DFT results

Compound	Symmetry	Functional	Remark	In₃Al₂As₅–Ga₃Al₂As₅ mixing energy (C2/m endmembers as reference) [meV atom⁻¹]
In₂GaAl₂As₅	C2/m	DFT (r2SCAN)	doubtful: the cell and its end members may not have kept one structure	8.340